amorphous In-Ga mixed oxide with a molar In-to-Ga ratio of 1:2, Ga atom (bonded to 5 O; 2.64 Å from the defect) at interstitial H (charge +1; as a hydroxyl; nearest metals Ga at 2.5 Å, Ga at 2.6 Å, Ga at 2.8 Å, Ga at 2.9 Å and In at 3.1 Å)
functional: r²SCAN
remark: not checked against measurements; a learned potential made the glass; includes a lasting rearrangement of the glass; without the cell's charged background, about 0.2 eV higher per unit of positive charge; with the core hole its sign may differ
initial-state chemical shift of the Ga 1s binding energy from its mean in the defect-free film: 0.15 eV
initial-state contribution to the Ga 1s binding energy shift, referenced to the same atom with no defect present: 0.04 eV

a-Ga$_2$O$_3$, Ga atom (bonded to 4 O; 3.06 Å from the defect) at an O vacancy holding two H (charge +2; as one H on metal and a hydroxyl; the missing O was bonded to 3 Ga; nearest metals Ga at 1.8 Å, Ga at 1.9 Å, Ga at 2.3 Å, Ga at 3.0 Å and Ga at 3.7 Å)
functional: r²SCAN
remark: not checked against measurements; a learned potential made the glass; without the cell's charged background, about 0.2 eV higher per unit of positive charge; with the core hole its sign may differ
initial-state chemical shift of the Ga 1s binding energy from its mean in the defect-free film: -0.02 eV
initial-state contribution to the Ga 1s binding energy shift, referenced to the same atom with no defect present: 0.25 eV

amorphous 3:2:1 indium-gallium-zinc oxide, Ga atom (bonded to 5 O; 3.45 Å from the defect) at an O vacancy holding two H (charge +2; as one H on metal and a hydroxyl; the missing O was bonded to 3 In and 1 Ga; nearest metals In at 2.1 Å, In at 2.2 Å, Ga at 2.4 Å, In at 2.4 Å and Ga at 3.7 Å)
functional: r²SCAN
remark: not checked against measurements; a learned potential made the glass; without the cell's charged background, about 0.2 eV higher per unit of positive charge; with the core hole its sign may differ
initial-state chemical shift of the Ga 1s binding energy from its mean in the defect-free film: 0.19 eV
initial-state contribution to the Ga 1s binding energy shift, referenced to the same atom with no defect present: 0.14 eV

amorphous Ga-Zn mixed oxide with a molar Ga-to-Zn ratio of 5:1, Ga atom (bonded to 5 O; 3.57 Å from the defect) at interstitial H (charge -1; as H on metal; nearest metals Ga at 1.5 Å, Zn at 2.1 Å, Ga at 2.5 Å, Ga at 2.8 Å and Ga at 2.9 Å)
functional: r²SCAN
remark: not checked against measurements; a learned potential made the glass; usually not the lowest form at this charge; without the cell's charged background, about 0.2 eV higher per unit of positive charge; with the core hole its sign may differ
initial-state chemical shift of the Ga 1s binding energy from its mean in the defect-free film: -0.11 eV
initial-state contribution to the Ga 1s binding energy shift, referenced to the same atom with no defect present: 0.12 eV

amorphous Ga-Zn mixed oxide with a molar Ga-to-Zn ratio of 1:1, Ga atom (bonded to 4 O; 3.14 Å from the defect) at interstitial H (charge -1; as H on metal; nearest metals Zn at 1.7 Å, Zn at 1.8 Å, Ga at 3.0 Å, Ga at 3.1 Å and Ga at 3.1 Å)
functional: r²SCAN
remark: not checked against measurements; a learned potential made the glass; usually not the lowest form at this charge; without the cell's charged background, about 0.2 eV higher per unit of positive charge; with the core hole its sign may differ
initial-state chemical shift of the Ga 1s binding energy from its mean in the defect-free film: 0.14 eV
initial-state contribution to the Ga 1s binding energy shift, referenced to the same atom with no defect present: -0.08 eV

amorphous In-Ga mixed oxide with a molar In-to-Ga ratio of 1:5, Ga atom (bonded to 4 O; 3.78 Å from the defect) at an O vacancy holding one H (charge -1; as H on metal; the missing O was bonded to 1 In and 2 Ga; nearest metals In at 1.8 Å, Ga at 2.0 Å, Ga at 2.2 Å, Ga at 3.3 Å and Ga at 3.5 Å)
functional: r²SCAN
remark: not checked against measurements; a learned potential made the glass; metals trap two of the electrons, and in HSE06 such forms are almost never as stable as charge +1; without the cell's charged background, about 0.2 eV higher per unit of positive charge; with the core hole its sign may differ
initial-state chemical shift of the Ga 1s binding energy from its mean in the defect-free film: 0.25 eV
initial-state contribution to the Ga 1s binding energy shift, referenced to the same atom with no defect present: 0.18 eV

amorphous Ga-Zn mixed oxide with a molar Ga-to-Zn ratio of 2:1, Ga atom (bonded to 4 O; 2.67 Å from the defect) at interstitial H (charge -1; as a hydroxyl; nearest metals Zn at 2.2 Å, Zn at 2.5 Å, Ga at 2.5 Å, Ga at 2.7 Å and Ga at 2.7 Å)
functional: r²SCAN
remark: not checked against measurements; a learned potential made the glass; the structure isn't a minimum in HSE06; metals trap two of the electrons; includes a lasting rearrangement of the glass; without the cell's charged background, about 0.2 eV higher per unit of positive charge; with the core hole its sign may differ
initial-state chemical shift of the Ga 1s binding energy from its mean in the defect-free film: -0.05 eV
initial-state contribution to the Ga 1s binding energy shift, referenced to the same atom with no defect present: -0.11 eV

amorphous In-Ga mixed oxide with a molar In-to-Ga ratio of 3:1, Ga atom (bonded to 4 O; 3.34 Å from the defect) at an O vacancy (charge +2; the missing O was bonded to 3 In and 1 Ga; nearest metals In at 2.1 Å, Ga at 2.4 Å, In at 2.5 Å, In at 2.7 Å and Ga at 3.3 Å)
functional: r²SCAN
remark: not checked against measurements; a learned potential made the glass; without the cell's charged background, about 0.2 eV higher per unit of positive charge; with the core hole its sign may differ
initial-state chemical shift of the Ga 1s binding energy from its mean in the defect-free film: -0.11 eV
initial-state contribution to the Ga 1s binding energy shift, referenced to the same atom with no defect present: 0.02 eV